According to HSE, tetragonal LiSi2BP4 [I-4] has a magnetization M of 0.00 μB per atom.

At the r²SCAN+rVV10 level, tetragonal Ti2Zr2LaSrBa2N8 [P4mm] shows a magnetization M of 0.00 μB per atom.

According to HSE06+D3, tetragonal Bi2Al4InSb3 [I-4m2] has a magnetization M of 0.00 μB per atom.

At the r²SCAN+rVV10 level, AuScO2 [R-3m] shows a magnetization M of 0.00 μB per atom.

At the rev-vdW-DF2 level, orthorhombic P2O [Cmce] shows a magnetization M of 0.00 μB per atom.

At the r²SCAN level, CuBeAlO3 [R3m] shows a magnetization M of 0.00 μB per atom.

According to r²SCAN+rVV10, rhombohedral AgSb3 [R-3m] has a magnetization M of 0.00 μB per atom.

At the vdW-DF3-opt2 level, SrY2Te8Se2 [P-4m2] shows a magnetization M of 0.00 μB per atom.